Calculated properties

SrMg2N2 (P-3m1, no. 164) was studied in r²SCAN, where its shear modulus G equals 77 GPa and its modulus of elasticity equals 185 GPa.